Computed values

Within RPBE ΔSCF on r2SCAN+rVV10 geometries, a surface Ta atom (bonded to 3 N, and to 2 F of the adsorbate; 0.1 Å above the adsorbate-free surface's top heavy atom) beside reacted MoF6 (split into F4Mo (on Ta) and 2 × F (on Ta)) on bare θ-TaN(0001), ending in Ta (at a coverage of 1.12/nm²) (remark: its lab check passed, but had no case like this; the surface is metastable, as it has a lower form; its calibration, in a metal, may not carry over; other products may be lower) is found to have a core-level Ta 4f7/2 binding energy (from the Fermi level, calibrated to one measured line) of 23.21 eV.